Within r2SCAN meta-GGA, N on O's site in amorphous Ga-Zn oxide (Ga:Zn = 1:5) (charge -1, as a nitride ion, with N bonded to Zn at 1.87 Å, Zn at 1.89 Å, Zn at 1.89 Å, Zn at 1.94 Å) (remark: a learned potential made the glass) is found to have a highest harmonic wavenumber of the defect with the host atoms frozen of 695 cm-1 and a net Bader charge of that nitrogen atom of -1.51 e.